compound, case, theory, remark, isotropic ¹¹⁵In HFCC [MHz], smallest-magnitude principal value of the ¹¹⁵In hyperfine tensor [MHz], principal value of A(¹¹⁵In) with the second-largest magnitude [MHz], principal value of A(¹¹⁵In) with the largest magnitude [MHz]
a-InGaZnO4 (cooling rate 3 K/ps), "In atom (neighbours O at 2.11, 2.12, 2.14, 2.19, 2.23 and 2.52 Å; nearest metal Zn at 3.21 Å; 2.56 Å from the defect) at interstitial H (charge 0; as H on metal; nearest metals Zn at 1.8 Å, Zn at 2.1 Å, In at 2.6 Å, Zn at 2.8 Å and In at 3.1 Å)", LAK on r²SCAN geometries, a learned potential made the glass; the structure isn't a minimum in HSE06; the isotropic part lacks core polarization; this form is never the stable one in HSE06, -74.0, -71.9, -73.9, -76.3